First-principles data

PBEsol gives CuAl5 (Pmmn) a density of states within about 0.4 eV of the Fermi energy of 0.393 states/eV per atom.
PW91 gives InTe (Fm-3m) a density of states within about 0.2 eV of the Fermi energy of 0.509 states/eV per atom and a mean magnitude of the group velocity on the Fermi surface of 9.135 10⁵ m/s.